crystal  space group  method  wire grid's extinction ratio at 248 nm [dB]  wire grid's transmittance at 248 nm [%]
YWB4  Pbam  Meep, on r²SCAN with the gap of HSE06  39.4  42
cubic TiBaO3  #221  Meep, on r²SCAN with the gap of HSE06  29.0  43